V$_2$MoGe (P4$_2$/mmc); DFT-r2SCAN; average Bader volume per V atom 11.4 Å3; average Bader volume per Mo atom 15.8 Å3; average Bader volume per Ge atom 17.0 Å3
KBeH3 (P21/c); DFT-r2SCAN; average Bader volume per K atom 21.8 Å3; average Bader volume per Be atom 2.2 Å3; average Bader volume per H atom 14.4 Å3
SrRh$_2$Ga$_2$ (P4/nmm); DFT-r2SCAN; average Bader volume per Sr atom 17.7 Å3; average Bader volume per Rh atom 22.7 Å3; average Bader volume per Ga atom 16.0 Å3
Y$_6$PtCu$_5$ (Cmmm); DFT-r2SCAN; average Bader volume per Y atom 16.3 Å3; average Bader volume per Pt atom 31.3 Å3; average Bader volume per Cu atom 24.2 Å3
C12H24Al2F12N24Zn3 (R-3); r2SCAN+rVV10; average Bader volume per Zn atom 9.2 Å3; average Bader volume per Al atom 3.0 Å3; average Bader volume per C atom 7.0 Å3; average Bader volume per N atom 14.4 Å3; average Bader volume per H atom 3.3 Å3; average Bader volume per F atom 14.5 Å3
TlBaO$_2$Br (Cmcm); DFT-r2SCAN; average Bader volume per Tl atom 19.8 Å3; average Bader volume per Ba atom 25.5 Å3; average Bader volume per Br atom 31.8 Å3; average Bader volume per O atom 16.9 Å3
Ti$_5$VC$_4$ (C2/m); DFT-r2SCAN; average Bader volume per Ti atom 11.6 Å3; average Bader volume per V atom 7.9 Å3; average Bader volume per C atom 12.8 Å3
Li$_2$Eu$_5$O$_8$ (C2/m); DFT-r2SCAN; average Bader volume per Li atom 2.7 Å3; average Bader volume per Eu atom 15.7 Å3; average Bader volume per O atom 14.2 Å3
RbBi$_2$Br$_7$ (P$\bar{1}$); r2SCAN+rVV10; average Bader volume per Rb atom 31.2 Å3; average Bader volume per Bi atom 22.7 Å3; average Bader volume per Br atom 38.9 Å3
LiCeYS$_4$ (Imma); r2SCAN+rVV10; average Bader volume per Li atom 4.2 Å3; average Bader volume per Ce atom 18.3 Å3; average Bader volume per Y atom 14.3 Å3; average Bader volume per S atom 34.8 Å3
Co(IO$_3$)$_2$ (P2$_1$); DFT-r2SCAN; average Bader volume per Co atom 9.1 Å3; average Bader volume per I atom 16.5 Å3; average Bader volume per O atom 15.1 Å3
La$_2$TiTaN$_5$ (Cmc2$_1$); DFT-r2SCAN; average Bader volume per La atom 17.9 Å3; average Bader volume per Ti atom 8.1 Å3; average Bader volume per Ta atom 10.5 Å3; average Bader volume per N atom 13.9 Å3
NbPt$_{12}$Ga$_3$ (P4/mmm); DFT-r2SCAN; average Bader volume per Nb atom 11.2 Å3; average Bader volume per Pt atom 16.6 Å3; average Bader volume per Ga atom 10.5 Å3
Zn$_2$(OH)$_3$Cl (Pnma); DFT-r2SCAN; average Bader volume per Zn atom 9.6 Å3; average Bader volume per O atom 14.6 Å3; average Bader volume per H atom 2.5 Å3; average Bader volume per Cl atom 28.2 Å3
C15 MgZn2 (Fd-3m); DFT-r2SCAN; average Bader volume per Mg atom 6.6 Å3; average Bader volume per Zn atom 20.8 Å3
ScRhP (P$\bar{6}$2m); DFT-r2SCAN; average Bader volume per Sc atom 10.1 Å3; average Bader volume per Rh atom 17.4 Å3; average Bader volume per P atom 17.6 Å3
Na$_2$HfCl$_6$ (R$\bar{3}$); r2SCAN+rVV10; average Bader volume per Na atom 9.2 Å3; average Bader volume per Hf atom 11.4 Å3; average Bader volume per Cl atom 32.7 Å3
BaY$_5$Zn$_6$ (Cmmm); DFT-r2SCAN; average Bader volume per Ba atom 26.5 Å3; average Bader volume per Y atom 18.3 Å3; average Bader volume per Zn atom 28.5 Å3
ZnCrIrO6 (P42nm); DFT-r2SCAN; average Bader volume per Zn atom 8.1 Å3; average Bader volume per Cr atom 6.8 Å3; average Bader volume per Ir atom 10.6 Å3; average Bader volume per O atom 11.0 Å3
Cu3K2RbSb2 (R-3m, no. 166); r2SCAN+rVV10; average Bader volume per Rb atom 29.8 Å3; average Bader volume per K atom 21.4 Å3; average Bader volume per Cu atom 22.3 Å3; average Bader volume per Sb atom 42.5 Å3
Ca5Ta4O15 (P-3m1); DFT-r2SCAN; average Bader volume per Ca atom 12.7 Å3; average Bader volume per Ta atom 8.9 Å3; average Bader volume per O atom 13.8 Å3
PtZnSi (Pnma); DFT-r2SCAN; average Bader volume per Pt atom 22.6 Å3; average Bader volume per Zn atom 12.6 Å3; average Bader volume per Si atom 12.1 Å3
Pd$_9$Ag$_2$Sn (P4/mmm); DFT-r2SCAN; average Bader volume per Pd atom 15.8 Å3; average Bader volume per Ag atom 15.1 Å3; average Bader volume per Sn atom 15.0 Å3
Y$_3$Ag$_2$Al$_3$ (Cmcm); DFT-r2SCAN; average Bader volume per Y atom 17.5 Å3; average Bader volume per Ag atom 29.9 Å3; average Bader volume per Al atom 22.3 Å3
InRh$_3$Te$_5$ (P2/m); DFT-r2SCAN; average Bader volume per In atom 21.6 Å3; average Bader volume per Rh atom 18.8 Å3; average Bader volume per Te atom 26.7 Å3
Sr$_2$PdGa$_7$ (P$\bar{4}$m2); DFT-r2SCAN; average Bader volume per Sr atom 19.0 Å3; average Bader volume per Pd atom 23.0 Å3; average Bader volume per Ga atom 20.6 Å3
HgGaSCl (P3m1); r2SCAN+rVV10; average Bader volume per Hg atom 35.3 Å3; average Bader volume per Ga atom 11.8 Å3; average Bader volume per S atom 26.3 Å3; average Bader volume per Cl atom 28.6 Å3
NbRh$_5$Zn$_4$ (P4/mmm); DFT-r2SCAN; average Bader volume per Nb atom 12.2 Å3; average Bader volume per Rh atom 16.7 Å3; average Bader volume per Zn atom 10.8 Å3
MoCr$_2$Pd$_9$ (P4/mmm); DFT-r2SCAN; average Bader volume per Mo atom 13.3 Å3; average Bader volume per Cr atom 11.0 Å3; average Bader volume per Pd atom 15.9 Å3
CsCl-type LiPd; DFT-r2SCAN; average Bader volume per Li atom 3.0 Å3; average Bader volume per Pd atom 22.9 Å3
calomel (HgCl); r2SCAN+rVV10; average Bader volume per Hg atom 26.4 Å3; average Bader volume per Cl atom 27.2 Å3
Ag$_2$Hf(BO$_3$)$_2$ (C2/m); DFT-r2SCAN; average Bader volume per Ag atom 17.8 Å3; average Bader volume per Hf atom 9.7 Å3; average Bader volume per B atom 1.5 Å3; average Bader volume per O atom 13.5 Å3